hybrid DFT (HSE06) gives AgInHfS4 (Imma) an electronic permittivity of 6.91, a refractive index of 2.63, a birefringence of 0.109, a reflectance below the gap of 0.202 and an electronic polarisability of 24.9 Å³ per formula unit.
hybrid DFT (HSE06) gives monoclinic cesium iron(III) diphosphate (P2$_{1}$/c, monoclinic) an electronic permittivity of 2.94, a refractive index of 1.71, a birefringence of 0.024, a reflectance below the gap of 0.069 and an electronic polarisability of 14.7 Å³ per formula unit.
hybrid DFT (HSE06) predicts that rhombohedral tellurium(VI) oxide (R$\bar{3}$c, rhombohedral) has an electronic permittivity of 4.26, a refractive index of 2.06, a birefringence of 0.083, a reflectance below the gap of 0.121 and an electronic polarisability of 5.74 Å³ per formula unit.
r2SCAN and r2SCAN+rVV10 gives trigonal lead(II) hexacyanoferrate(II) (P$\bar{3}$, trigonal) an electronic permittivity of 4.00, an ionic permittivity of 7.45, a refractive index of 2.00, a birefringence of 0.103, a reflectance below the gap of 0.111 and an electronic polarisability of 27.6 Å³ per formula unit.